Calculated properties

Q: What does r2SCAN+rVV10 give for a neutral N vacancy (site 1 of 5) in GaB5N5P (P3m1) (48-atom cell)?
A: The DOS within ~0.4 eV of E_F is 0.045 states/eV per atom.

Q: What does PBE give for RhHfSi (P-62m)?
A: The DOS within ~0.4 eV of E_F is 0.565 states/eV per atom.

Task: estimate the PBE result for silver-site lithium (LiAg) (site 2 of 3) in Ag5Au (P-3m1) (1 of 20 replaced) (remark: doubtful).
Answer: DOS within ~0.4 eV of E_F 0.255 states/eV per atom

Q: What does PBE give for silicon-site gallium (GaSi) (site 5 of 6) in MoSi3C4 (Cm) (1 of 12 replaced)?
A: The DOS within ~0.4 eV of E_F is 0.233 states/eV per atom.

Q: What does r2SCAN+D3(BJ) give for PtSnSe4 (P2/m)?
A: The DOS within ~0.4 eV of E_F is 0.055 states/eV per atom.

Q: What does PBE give for calcium-site hafnium (HfCa) (next to 1 Bi, 8 Ca and 4 In) in BiInCa4 (P4mm) (1 of 16 replaced) (remark: doubtful)?
A: The DOS within ~0.4 eV of E_F is 0.794 states/eV per atom.

Task: estimate the PBE result for a neutral vacant cobalt site (VCo) (next to 8 Co and 4 Fe) in Co4Fe (I4/mmm) (supercell of 25 atoms).
Answer: DOS within ~0.4 eV of E_F 1.126 states/eV per atom, degree of spin polarisation around E_F -61.04 %, total magnetization of the cell 44.1 Bohr magnetons and largest atomic spin magnetic moment 2.603 Bohr magnetons

Task: estimate the PBE result for silicon-site germanium (GeSi) (next to 6 Co and 3 Ti) in CoTiSi (P-62m) (doped with 16.7% germanium).
Answer: DOS within ~0.4 eV of E_F 0.736 states/eV per atom

Q: What does PBEsol give for neutral nitrogen at an interstitial site (N_i) in aluminium (supercell of 36 atoms)?
A: The DOS within ~0.4 eV of E_F is 0.402 states/eV per atom.

Task: estimate the PBEsol result for Sb substituting for Ta (6-fold site) in Ta2NbN3 (P-62c) (1 in 12).
Answer: DOS within ~0.4 eV of E_F 0.148 states/eV per atom

Q: What does PBEsol give for Cu2OSe (P-4m2) (under -1.6% of biaxial strain in the (001) plane (on the ordered crystal's own axes))?
A: The DOS within ~0.4 eV of E_F is 0.414 states/eV per atom.

Task: estimate the PBEsol result for AuCuAl4 (Cmme) (remark: doubtful).
Answer: DOS within ~0.4 eV of E_F 0.335 states/eV per atom

Task: estimate the r2SCAN+rVV10 result for Al substituting for Ge in TiGeSi (Imm2) (20% Al).
Answer: DOS within ~0.4 eV of E_F 0.507 states/eV per atom

Task: estimate the PBEsol result for L10 PtPd (P4/mmm) (under -0.75% of biaxial strain in the (001) plane) (remark: doubtful).
Answer: DOS within ~0.4 eV of E_F 1.591 states/eV per atom

Q: What does PBEsol give for L12 AuAg3 (Pm-3m)?
A: The DOS within ~0.4 eV of E_F is 0.269 states/eV per atom, the polycrystalline shear modulus in the Voigt-Reuss-Hill approximation is 35.68 GPa, the Young's modulus (Voigt–Reuss–Hill average) is 98.23 GPa and the mixing energy relative to Ag and Au in the Fm-3m structure is -45.74 meV/atom.

Task: estimate the PBE result for RuO2 (P42/mnm) (remark: doubtful: the average over energy may be far from the value at the Fermi level itself, and can even change the other way).
Answer: DOS within ~0.4 eV of E_F 0.684 states/eV per atom

Task: estimate the r²SCAN result for neutral hydrogen at an interstitial site (H_i) in NbSSe (Pm) (supercell of 36 atoms).
Answer: DOS within ~0.4 eV of E_F 0.519 states/eV per atom

Q: What does optB88-vdW give for B1 aluminium arsenide?
A: The DOS within ~0.4 eV of E_F is 0.374 states/eV per atom.

Q: What does PBEsol give for SnCuAgNi4Sb (I-4m2)?
A: The DOS within ~0.4 eV of E_F is 0.539 states/eV per atom.

Task: estimate the LDA result for Cl substituting for S (site 4 of 7) in W2V2S7Se (Pm) (7.14% Cl) (remark: doubtful).
Answer: DOS within ~0.4 eV of E_F 0.367 states/eV per atom

Task: estimate the LDA result for osmium-site antimony (SbOs) in double perovskite OsLiBa2O6 (1 of 4 replaced) (remark: doubtful).
Answer: DOS within ~0.4 eV of E_F 0.187 states/eV per atom

Q: What does PBE give for ordered TiSi0.5Ge0.5 (Pmmm)?
A: The DOS within ~0.4 eV of E_F is 0.611 states/eV per atom.

Task: estimate the SCAN result for VNb2CN2 (P-6m2).
Answer: DOS within ~0.4 eV of E_F 0.416 states/eV per atom

Task: estimate the PBE result for a neutral vacant lead site (VPb) in Pb2HfBa3O9 (P4/mmm) (supercell of 30 atoms) (remark: doubtful).
Answer: DOS within ~0.4 eV of E_F 0.590 states/eV per atom

Q: What does r2SCAN+rVV10 give for Nb3TaAs2P2 (Pmm2)?
A: The DOS within ~0.4 eV of E_F is 0.209 states/eV per atom.

Q: What does PBEsol give for LiC6 (P6/mmm) (-3% biaxial strain in the (0001) plane)?
A: The DOS within ~0.4 eV of E_F is 0.163 states/eV per atom.

Q: What does PBEsol give for a neutral vacant zirconium site (VZr) (site 2 of 4) in Zr6CN5 (P2/m) (supercell of 24 atoms)?
A: The DOS within ~0.4 eV of E_F is 0.243 states/eV per atom.

Task: estimate the revPBE+D3(BJ) result for a neutral lithium antisite on the silver site (LiAg) (next to 1 Bi, 3 In and 10 Li) in BiInAg2Li4 (R3m) (supercell of 32 atoms).
Answer: DOS within ~0.4 eV of E_F 0.257 states/eV per atom

Q: What does PBE give for neutral hydrogen at an interstitial site (H_i) in Hf2CS (R-3m) (supercell of 28 atoms)?
A: The DOS within ~0.4 eV of E_F is 0.250 states/eV per atom.

Task: estimate the PBEsol result for a neutral vacant tantalum site (VTa) (site 1 of 3) in tantalum(IV) carbide (P63mc) (supercell of 36 atoms).
Answer: DOS within ~0.4 eV of E_F 0.384 states/eV per atom

Q: What does r²SCAN give for Si2CGe (P3m1)?
A: The DOS within ~0.4 eV of E_F is 0.145 states/eV per atom.

Task: estimate the r2SCAN+D3(BJ)-ATM result for aluminum-site cadmium (CdAl) (next to 9 Al and 2 Ru) in Al12CuRu (Amm2) (1 of 48 replaced).
Answer: DOS within ~0.4 eV of E_F 0.373 states/eV per atom